Computed values

formula & symmetry & system & theory & remark & result \\
\hline
Al$_4$P$_3$Sb & I$\bar{4}$2m & - & GGA-PBEsol & - & volume 22.3 Å³ per atom \\
Sr3PBr3 & Pm-3m & - & PET-MAD-S 1.6 (machine-learned potential) & without LO-TO splitting & highest zone-center phonon 188 cm⁻¹ \\
MgSc2In & Fm-3m & - & GGA-PBEsol & without LO-TO splitting & highest zone-center phonon 257 cm⁻¹ \\
Al$_4$NPAs$_2$ & P$\bar{4}$m2 & - & GGA-PBEsol & doubtful & mean electronic relative permittivity 9.554; mean lattice thermal conductivity at 300 K 19.02 W/(m K); lattice thermal conductivity across the c axis at 300 K 21.97 W/(m K); lattice thermal conductivity along the c axis at 300 K 13.11 W/(m K); mean lattice thermal conductivity at 300 K with a single isotope of each element 19.02 W/(m K); long-wavelength refractive index (mean over directions) 3.091 \\
GaCl$_2$Br & C2/m & under 6 GPa pressure & r²SCAN+D3(BJ) & - & change in volume -22.96 % \\
Hf$_2$TiSiC$_4$ & P3m1 & - & MACE-MPA-0+D3(BJ) (machine-learned potential) & doubtful: it relaxed to a cell whose proportions differ from the given one's by over 8% & shear modulus (Hill average) 21.46 GPa; Young's modulus (Hill average) 61.51 GPa; elastic constant C11 214.3 GPa; elastic constant C12 190.9 GPa; elastic constant C13 115.0 GPa; elastic constant C33 164.9 GPa \\
Na$_2$CdSnSe$_4$ & I$\bar{4}$ & - & DFT-LDA & - & hole mass (harmonic mean over directions) 0.447 m_e \\
CdZn$_3$Hg$_2$S$_5$Se & Cm & biaxial ε$_∥$ = +3.6%, (001) plane & PET-MAD-S 1.6+D3(BJ) (machine-learned potential) & - & lowest optical phonon at the zone centre (negative if imaginary) 10.22 cm⁻¹ \\